Computed values

Formula, System, Functional, Remark, Result
"H-transfer step from adsorbed CH2NCH to the Ir(111) surface, CH2NCH* → CHNCH* + H*", -, r²SCAN+rVV10//rev-vdW-DF2, the same calculation in rev-vdW-DF2 missed its lab check, activation energy from the adsorbed reactant 0.76 eV
reaction Mo((CH3)3CN)2(N(CH3)2)2* → Mo((CH3)3CN)2(N(CH3)2)* + N(CH3)2* on Mo(321), -, r²SCAN+rVV10//rev-vdW-DF2, the same calculation in rev-vdW-DF2 missed its lab check, activation energy from the adsorbed reactant 0.13 eV; energy of the activated complex relative to the reactant in the gas phase -5.18 eV
reaction AlH(acac)* → Al(acac)* + H* on Ru(0001), acac: acetylacetonate, RPBE//rev-vdW-DF2, the top lies below the separated reactants or products, activation energy from the adsorbed reactant 0.09 eV
the reaction CH2N* → CH2* + N* on Al/Rh-terminated RhAl(110), -, r²SCAN+rVV10//rev-vdW-DF2, the same calculation in rev-vdW-DF2 missed its lab check, activation energy from the adsorbed reactant 2.29 eV
reaction Co(PF3)* → Co* + PF3* on Si-terminated CoSi2(111), -, r²SCAN+rVV10//rev-vdW-DF2, "the same calculation in rev-vdW-DF2 missed its lab check; the barrier may be too low, as DFT didn't follow the whole path", activation energy from the adsorbed reactant 1.80 eV
decomposition of CHCCH* to CHC* + CH* on the Si-terminated (10-11) facet of hexagonal-phase MoSi2, -, r²SCAN+rVV10//rev-vdW-DF2, the same calculation in rev-vdW-DF2 missed its lab check, activation energy from the adsorbed reactant 1.93 eV
reaction Ru(acac)(CO)* → Ru(CO)* + acac* on Ru/Si-terminated CsCl-type RuSi(110), acac: acetylacetonate, r²SCAN+rVV10//rev-vdW-DF2, the same calculation in rev-vdW-DF2 missed its lab check, activation energy from the adsorbed reactant 1.30 eV
"H-transfer step from adsorbed CH3CH2I to the Rh(111) surface, CH3CH2I* → CH2CH2I* + H*", -, RPBE//rev-vdW-DF2, a reactant or product has no intact minimum; further bonds break past the saddle, activation energy from the adsorbed reactant 0.26 eV; energy of the activated complex relative to the reactant in the gas phase -0.06 eV
reaction NiO(dmap)* → Ni(dmap)* + O* on Ni(111), dmap: 1-dimethylamino-2-propoxide, optB88-vdW//rev-vdW-DF2, the same calculation in rev-vdW-DF2 missed its lab check, activation energy from the adsorbed reactant 0.30 eV
the reaction SiH2Cl* → SiH2* + Cl* on Si-terminated MnP-type RhSi(011) (axes b < a < c), -, optB88-vdW//rev-vdW-DF2, the same calculation in rev-vdW-DF2 missed its lab check, activation energy from the adsorbed reactant 0.07 eV
"O atom transfer from adsorbed WO2Cl to the Si-terminated (112) surface of tetragonal WSi2, leaving WOCl*", -, RPBE//rev-vdW-DF2, the saddle has no imaginary mode on a rigid slab, activation energy from the adsorbed reactant 1.24 eV
CH3NH(ads) → CH2NH(ads) + H(ads) on Si-terminated C54-phase TiSi2(111), -, r²SCAN+rVV10//rev-vdW-DF2, the same calculation in rev-vdW-DF2 missed its lab check, activation energy from the adsorbed reactant 1.37 eV